Q: What does HSE06 hybrid DFT give for WMoSeTe3 (Pmn21) (remark: doubtful: it includes the strain energy of another functional's geometry)?
A: The formation energy is -0.33 eV/atom.

Task: estimate the r2SCAN+rVV10 result for Zr2CoGa (P21/m) (remark: doubtful: it includes the strain energy of another functional's geometry).
Answer: formation energy -0.45 eV/atom

Q: What does r2SCAN+D3(BJ) give for Cu4Al2InGaO8 (C2/m) (remark: doubtful: it includes the strain energy of another functional's geometry)?
A: The formation energy is -1.81 eV/atom.

Q: What does PET-MAD-S 1.6 (machine-learned potential) give for Ba6GaBi2 (P-62m)?
A: The formation energy is -0.82 eV/atom.

Q: What does DFT (PBEsol) give for Sc5Sb3AsS (Imm2)?
A: The formation energy is -1.22 eV/atom.

Q: What does MACE-MPA-0 (machine-learned potential) give for Be2Hf (P6/mmm)?
A: The formation energy is -0.18 eV/atom.

Q: What does DFT (PBEsol) give for La2TiZnBiAsO2 (I212121)?
A: The formation energy is -1.80 eV/atom.

Q: What does r2SCAN+rVV10 give for RbCrI3 (C2/m) (remark: doubtful: it includes the strain energy of another functional's geometry)?
A: The formation energy is -1.27 eV/atom.

Task: estimate the HSE06 hybrid DFT result for Mg3Ir2PdIn3 (P-62m) (remark: doubtful: it includes the strain energy of another functional's geometry).
Answer: formation energy -0.43 eV/atom

Task: estimate the PET-OMat-S (machine-learned potential) result for MgPbS2 (R-3m).
Answer: formation energy -0.94 eV/atom

Q: What does PET-OMAD-S (machine-learned potential) give for Ta2S3 (P21/m)?
A: The formation energy is -1.13 eV/atom.

Task: estimate the rev-vdW-DF2 result for Nb3Te2 (I4/mmm).
Answer: formation energy -0.34 eV/atom

Q: What does HSE06 hybrid DFT give for Y3AuAl3Si2 (P-62m) (remark: doubtful: it includes the strain energy of another functional's geometry)?
A: The formation energy is -0.78 eV/atom.

Task: estimate the DFT (PBEsol) result for Pb2AlBiO6 (Fm-3m).
Answer: formation energy -1.49 eV/atom

Task: estimate the HSE06 hybrid DFT result for Cd4ZnSe3S2 (C2).
Answer: formation energy -0.77 eV/atom

Task: estimate the r2SCAN meta-GGA result for AgSbSe3 (C2/m).
Answer: formation energy -0.15 eV/atom

Q: What does SCAN give for Pb2SnSeTe2 (P3m1) (remark: doubtful: it includes the strain energy of another functional's geometry)?
A: The formation energy is -0.39 eV/atom.

Q: What does HSE06 hybrid DFT give for Ni3Sn2Sb (Cmcm) (remark: doubtful: it includes the strain energy of another functional's geometry)?
A: The formation energy is -0.32 eV/atom.

Task: estimate the MS-PBEl result for FeNi4Al3 (Cmmm) (remark: not the ground state; doubtful: it includes the strain energy of another functional's geometry).
Answer: formation energy -0.54 eV/atom

Task: estimate the HSE06 hybrid DFT result for In5N2PAs2 (Imm2) (remark: doubtful: it includes the strain energy of another functional's geometry).
Answer: formation energy -0.03 eV/atom

Q: What does WC give for HfMoZr4N6 (Pm) (remark: doubtful: it includes the strain energy of another functional's geometry)?
A: The formation energy is -1.88 eV/atom.

Q: What does PET-OMAD-S (machine-learned potential) give for MgCd2ZnTeS3 (Cm)?
A: The formation energy is -0.74 eV/atom.

Q: What does DFT (PBEsol) give for Mn3C (Pnma)?
A: The formation energy is -0.21 eV/atom.
Measurements on Mn3C (Pnma) find a formation enthalpy of -3.6 kcal/mol (298 K).

Q: What does MACE-MPA-0 (machine-learned potential) give for Cu3Sn (P63/mmc)?
A: The formation energy is 0.01 eV/atom.
In experiments on Cu3Sn (orthorhombic Cu3Ti type, Pmmn), the formation enthalpy is -32.8 kJ/mol.

Q: What does vdW-DF-cx give for an isolated sheet of InGa2TeSe2 (Cm) (1 layer) (remark: doubtful: it includes the strain energy of another functional's geometry)?
A: The formation energy is -0.40 eV/atom.

Q: What does HSE06 hybrid DFT give for Mg3BeC2 (Pn-3m)?
A: The formation energy is 0.33 eV/atom.

Q: What does r2SCAN meta-GGA give for TaAuAg (P4/nmm)?
A: The formation energy is -0.09 eV/atom.

Task: estimate the MACE-MPA-0 (machine-learned potential) result for CsAgTeS3 (P21/c).
Answer: formation energy -0.44 eV/atom

Q: What does MACE-MPA-0 (machine-learned potential) give for NiAuSn6 (C2/m)?
A: The formation energy is -0.08 eV/atom.

Q: What does BEEF-vdW give for Cd4Zr3ScBi4 (I-42m)?
A: The formation energy is -0.24 eV/atom.

Q: What does WC give for CsZnCd3PAs2 (Fmmm) (remark: doubtful: it includes the strain energy of another functional's geometry)?
A: The formation energy is -0.24 eV/atom.

Task: estimate the r2SCAN+SOC result for HfZn3Al2Ga (C2/m).
Answer: formation energy -0.17 eV/atom